First-principles data

Crystal & Symmetry & Method & Formation energy [eV/atom] \\
\hline
Ga$_2$Al$_3$P$_2$As$_3$ & R3m, #160 & MACE-MPA-0+D3(BJ) (machine-learned potential) & -0.43 \\